Cu2 O5 Sc2 Se2 Sr3 [No. 139] | DFT (PBEsol) | single-crystal elastic constant C13: 59.19 GPa | single-crystal elastic constant C33: 116.5 GPa | single-crystal elastic constant C44: 21.22 GPa | VRH Poisson's ratio: 0.335 | polycrystalline P-wave velocity: 5.138 km s⁻¹ | transverse sound velocity v_t of the polycrystalline aggregate: 2.559 km s⁻¹
ordered TiNiGe₀.₅Si₀.₅ [No. 160] | DFT (PBEsol) | single-crystal elastic constant C13: 96.01 GPa | single-crystal elastic constant C33: 306.2 GPa | single-crystal elastic constant C44: 91.10 GPa | VRH Poisson's ratio: 0.258 | polycrystalline P-wave velocity: 6.955 km s⁻¹ | transverse sound velocity v_t of the polycrystalline aggregate: 3.975 km s⁻¹
Ag1 As1 Li2 S4 [No. 121] | DFT (PBEsol) | single-crystal elastic constant C13: 33.82 GPa | single-crystal elastic constant C33: 44.93 GPa | single-crystal elastic constant C44: 14.81 GPa | VRH Poisson's ratio: 0.351 | polycrystalline P-wave velocity: 4.239 km s⁻¹ | transverse sound velocity v_t of the polycrystalline aggregate: 2.029 km s⁻¹
Cs1 Sb1 Zn1 [No. 187] | DFT (PBEsol) | single-crystal elastic constant C13: 7.50 GPa | single-crystal elastic constant C33: 39.60 GPa | single-crystal elastic constant C44: 11.67 GPa | VRH Poisson's ratio: 0.232 | polycrystalline P-wave velocity: 3.175 km s⁻¹ | transverse sound velocity v_t of the polycrystalline aggregate: 1.876 km s⁻¹
NaIrSe2 [R-3m] | DFT (PBEsol) | single-crystal elastic constant C13: 36.60 GPa | single-crystal elastic constant C33: 58.24 GPa | single-crystal elastic constant C44: 21.09 GPa | VRH Poisson's ratio: 0.287 | polycrystalline P-wave velocity: 3.614 km s⁻¹ | transverse sound velocity v_t of the polycrystalline aggregate: 1.974 km s⁻¹
Bi1 Cl1 Sr2 [No. 166] | BEEF-vdW | single-crystal elastic constant C13: 13.23 GPa | single-crystal elastic constant C33: 21.50 GPa | single-crystal elastic constant C44: 11.49 GPa | VRH Poisson's ratio: 0.291 | polycrystalline P-wave velocity: 2.656 km s⁻¹ | transverse sound velocity v_t of the polycrystalline aggregate: 1.441 km s⁻¹
As1 Gd2 O2 [No. 139] | hybrid DFT (HSE06) | single-crystal elastic constant C13: 34.14 GPa | single-crystal elastic constant C33: 136.2 GPa | single-crystal elastic constant C44: 13.25 GPa | maximum site-projected spin moment: 6.923 μ_B | VRH Poisson's ratio: 0.339 | polycrystalline P-wave velocity: 3.946 km s⁻¹
Cr1 Ga2 Te4 [No. 164] | rVV10 | single-crystal elastic constant C13: 18.38 GPa | single-crystal elastic constant C33: 59.44 GPa | single-crystal elastic constant C44: 9.03 GPa | maximum site-projected spin moment: 3.429 μ_B | VRH Poisson's ratio: 0.320
Ca2 O1 Sb2 Zn2 [No. 194] | DFT (PBEsol) | single-crystal elastic constant C13: 32.64 GPa | single-crystal elastic constant C33: 82.84 GPa | single-crystal elastic constant C44: 33.56 GPa | VRH Poisson's ratio: 0.284 | polycrystalline P-wave velocity: 4.397 km s⁻¹ | transverse sound velocity v_t of the polycrystalline aggregate: 2.414 km s⁻¹
Mo2 Ni1 Ru1 [No. 123] | hybrid DFT (HSE06) | single-crystal elastic constant C13: 207.7 GPa | single-crystal elastic constant C33: 462.4 GPa | single-crystal elastic constant C44: 175.5 GPa | VRH Poisson's ratio: 0.301 | polycrystalline P-wave velocity: 6.600 km s⁻¹ | transverse sound velocity v_t of the polycrystalline aggregate: 3.521 km s⁻¹
MgZn2Se3 [P3m1] | DFT (LDA) | single-crystal elastic constant C13: 41.24 GPa | single-crystal elastic constant C33: 113.4 GPa | single-crystal elastic constant C44: 18.51 GPa | VRH Poisson's ratio: 0.337 | polycrystalline P-wave velocity: 4.474 km s⁻¹ | transverse sound velocity v_t of the polycrystalline aggregate: 2.219 km s⁻¹
As1 Ba1 Mn1 [No. 129] | DFT (r2SCAN) (remark: doubtful: it relaxed to a cell whose proportions differ from the given one's by over 8%) | single-crystal elastic constant C13: 11.18 GPa | single-crystal elastic constant C33: 26.66 GPa | single-crystal elastic constant C44: 6.64 GPa | maximum site-projected spin moment: 4.201 μ_B | VRH Poisson's ratio: 0.249